First-principles data

| Formula | Space group | Case | Theory | Remark | Result | measured |
|---|---|---|---|---|---|---|
| Sb$_{2}$SeTe$_{2}$ | - | two-dimensional crystal | PBE | - | lattice constant a 4.224 Å; average nearest-neighbor distance 2.969 Å; vertical distance between the top and bottom atoms 7.273 Å | - |
| Sc2RuAlO6 | P4/mmm | - | PBEsol | - | E$_{form}$ -2.22 eV per atom | - |
| AlNO4 | I-4 | - | PBEsol | - | computed band gap 5.82 eV | - |
| ordered Si$_{0.5}$Ge$_{2.5}$N$_{4}$ | Pm | +1.5% uniaxial strain along [001] | PET-OMat-S (machine-learned potential) | without LO-TO splitting | highest-frequency Γ mode without LO–TO splitting 906 cm-1 | - |
| Bi$_{2}$RuFeO$_{6}$ | C2/m | at 3 GPa | r2SCAN+rVV10 | - | near-Fermi-level density of states (DOS, window half-width ≈ 0.2 eV) 0.306 states/eV per atom; degree of spin polarisation around E$_{F}$ -84.14 %; maximum local spin moment 3.995 μB | - |
| In$_{2}$Al$_{2}$V$_{2}$O$_{9}$ | Pbam | - | PBE+U | - | computed lowest unoccupied minus highest occupied band energy on the Brillouin-zone sampling grid (can exceed the band gap, 0 if smaller than 0.1 eV) 1.17 eV | - |
| trigonal Se | - | - | optB88-vdW | without LO-TO splitting | highest-frequency Γ mode without LO–TO splitting 196 cm-1 | highest zone-centre phonon = 237 cm⁻¹ (trigonal, A1 mode, Raman scattering) |
| RuCo | Cm | -4.5% uniaxial strain along [001] | PBEsol | - | lattice constant a 11.18 Å; b 2.581 Å; lattice parameter c 4.890 Å; D$_{calc}$ 11.57 g/cm3; average nearest-neighbor distance 2.417 Å; minimum first-shell distance around Co 2.399 Å | - |
| LiVF$_{3}$ | R$\bar{3}$ | +1% biaxial strain in the (0001) plane | PBEsol | doubtful | harmonic mean of the directional hole effective masses 6.243 m₀ | - |
| WSeTe | - | sheet | PBE | - | average in-plane Young's modulus Y$_{2D}$ 100.5 N/m | - |
| Rb3CoF6 | I4/mmm | - | PET-OMat-S (machine-learned potential) | without LO-TO splitting | highest-frequency Γ mode without LO–TO splitting 724 cm-1 | - |
| PdCoSi$_{2}$ | Pmc2$_{1}$ | - | PBE | - | volume per atom 13.3 Å^3/atom | - |
| MnFe$_{2}$PdNi$_{8}$ | P4mm | - | PBE | - | E$_{form}$ -0.09 eV per atom | - |
| VRuSi | F-43m | - | r²SCAN | - | volume per atom 15.4 Å^3/atom | - |
| TaSbO$_{5}$ | Pmc2$_{1}$ | - | PBEsol | - | v$_{t}$ (polycrystal) 3.223 km/s; Debye temperature (elastic) 448.9 K | - |
| Ga2B3N3As2 | Cm | at 4 GPa | GLLB-SC | - | computed band gap 0.95 eV | - |
| W$_{3}$MoS$_{2}$Se$_{6}$ | P3m1 | -0.8% biaxial strain in the (0001) plane | PBE+D3(BJ) | - | computed band gap 0.54 eV | - |
| Sr2MnP2O9 | P21/m | - | PBE+U | - | maximum local spin moment 3.060 μB | - |
| antifluorite Rb2S | Fm-3m | -2% biaxial strain in the (001) plane | GW (G0W0 from LDA) | - | computed band gap 3.56 eV | - |
| MgAg$_{3}$ | Pm$\bar{3}$m | on the lattice of MgPd3 | PBEsol | - | near-Fermi-level density of states (DOS, window half-width ≈ 0.2 eV) 0.260 states/eV per atom; average v$_{F}$ 11.98 10⁵ m/s | - |
| NaFeAs | P4/nmm | - | revPBE | doubtful | near-Fermi-level density of states (DOS, window half-width ≈ 0.2 eV) 0.512 states/eV per atom | - |
| Al$_{4}$Zr$_{2}$C$_{5}$ | R$\bar{3}$m | +1.5% biaxial strain in the (0001) plane, other dimensions held | r²SCAN | - | near-Fermi-level density of states (DOS, window half-width ≈ 0.4 eV) 0.150 states/eV per atom; ΔE vs. the undeformed cell 8.285 meV per atom; mean biaxial stress (tension positive) 7.191 GPa | - |
| ordered Sn$_{0.75}$Si$_{0.25}$C | P$\bar{4}$3m | +1.6% biaxial strain in the (001) plane | PBE+D3 | - | electron band mass 0.41 m₀ | - |
| ZrTi$_{2}$VC$_{4}$ | Pmmm | -3.6% biaxial strain in the (001) plane, other dimensions held | PET-MAD-S 1.6 (machine-learned potential) | - | ΔE vs. the undeformed cell 56.09 meV per atom; mean biaxial stress (tension positive) -25.51 GPa | - |